Calculated properties

HSE06 run on diamond-cubic Ge (space group Fd-3m), Co on Ge's site, at the measured lattice, charge -1, spin 1, about C3v symmetry, nucleus: Ge with 4 Ge at 2.44 to 2.46 Å, 3.98 Å from the atom with the most spin, mean of 6 alike (remark: sensitive to the k-mesh; the isotropic part lacks core polarization) finished: smallest-magnitude principal value of the ⁷³Ge hyperfine tensor = -5.78 MHz, germanium-73 hyperfine tensor eigenvalue with the middle absolute value = -5.96 MHz, largest-magnitude principal value of the ⁷³Ge hyperfine tensor = -6.91 MHz